DFT results

compound & symmetry & theory & result & experimental value \\
\hline
trigonal AgCu2Se2 & #164 & r2SCAN+rVV10 & DOS at the Fermi level 0.49 per eV per atom & - \\
trigonal PbInGaF6 & #149 & DFT (r2SCAN) & mh (∥ ab) 2.1 m₀; hole effective mass along c 1.9 m₀ & - \\
monoclinic K3NpCl7 & #8 & r2SCAN+rVV10 & Np atomic magnetic moment μ(Np) 2.88 μ_B & - \\
cubic Li4ScF7 & #216 & DFT (r2SCAN) & non-SOC r2SCAN band gap 7.76 eV & - \\
hexagonal Mg6PdIn2 & #189 & DFT (r2SCAN) & hyperbolic spectral bandwidth Δ(ħω) 0.00 eV; mean imaginary part of the interband dielectric function from 800 to 2500 nm 59 & - \\
cubic hafnium(IV) nitride & - & DFT (r2SCAN) & bulk elastic modulus 217 GPa & bulk modulus 227 GPa (cubic (c-Hf3N4)) \\
Rb2KNpCl6 & P21/c & r2SCAN+U & electron occupation of the 4p subshell per rubidium atom 6.0; mean energy of the filled rubidium 4p states measured from the valence band edge -10.64 eV; electron occupation of the 3p subshell per potassium atom 6.0; mean energy of the filled potassium 3p states measured from the valence band edge -13.22 eV; electron occupation of the 6d subshell per neptunium atom 1.7; electron occupation of the 5f subshell per neptunium atom 4.2 & - \\
cubic Mo3Fe2N & #213 & DFT (r2SCAN) & E_f -0.13 eV per atom & - \\
tetragonal SrNiOS & #129 & DFT (r2SCAN) & V/N 17.2 Å^3/atom & - \\
monoclinic BeICl & #12 & r2SCAN+rVV10 & E_hull 30 meV atom⁻¹; cohesive energy 3.37 eV per atom; crystal density 3.30 g/cm³; SOC-corrected formation energy -1.138 eV per atom & - \\
tetragonal Bi2Cu2PuO4S2 & #139 & hybrid DFT (HSE06) & computed electronic band gap 0.28 eV & - \\
trigonal Cs3K(TeO3)2 & #164 & r2SCAN+rVV10 & mean Bader charge on cesium atoms 0.85 e; mean Bader charge on potassium atoms 0.88 e; mean Bader charge on tellurium atoms 2.10 e; mean Bader charge on oxygen atoms -1.27 e & - \\